Calculations on LiIr3 (Imm2, No. 44) with RPBE (remark: −0.29 eV on another face) yield a RPBE adsorption energy difference E_ads(N) − E_ads(O) of -0.551 eV. Calculations on ScRhSb (F-43m, No. 216) with RPBE (remark: +1.34 eV and +0.96 eV on other faces) yield a RPBE adsorption energy difference E_ads(N) − E_ads(O) of 0.905 eV. Calculations on Co2AlSi2 (P-3m1, No. 164) with RPBE (remark: +0.63 eV on another face) yield a RPBE adsorption energy difference E_ads(N) − E_ads(O) of 0.951 eV. With RPBE, we obtain for SrRh4Sb2 (P4_2/mnm, No. 136) (remark: −0.03 eV on another face) a RPBE adsorption energy difference E_ads(N) − E_ads(O) of 0.172 eV.